First-principles data

At the r2SCAN+rVV10 level, WSe2 on SnSe shows a binding energy of 20.0 meV/Å², a spacing of 3.40 Å and an interface dipole of -0.0432 eV.